Computed values

[r2SCAN] V₃Ru₂Pt₃ (Immm): V 3d electron count per atom (filled states) = 3.8, occupied V 3d band center relative to the Fermi level = -2.03 eV, Ru 4d electron count per atom (filled states) = 7.3, occupied Ru 4d band center relative to the Fermi level = -2.84 eV, Pt 5d electron count per atom (filled states) = 8.9, occupied Pt 5d band center relative to the Fermi level = -4.16 eV
[r²SCAN+rVV10] La₃GeN (P4/mbm): Ge 4p electron count per atom (filled states) = 3.0, occupied Ge 4p band center relative to the Fermi level = -1.86 eV, N 2p electron count per atom (filled states) = 3.9, occupied N 2p band center relative to the Fermi level = -3.20 eV